| Crystal | System | Method | Remark | Harmonic wavenumber (intensity-weighted mean) [cm-1] | Harmonic wavenumber with D in place of H [cm-1] |
|---|---|---|---|---|---|
| Si(001)-(2×1):H surface (termination intact outside the sites involved) | band of the bend of GeH bonded to Ge and two Si (2 modes per cell) at the reacting site after the step GeH4(g) → GeH3* + H* (at the two atoms of one dimer (bare Ge and bare Ge)), 2.4 nm² supercell | r2SCAN+rVV10 | the product may have lower forms | 573 | 409 |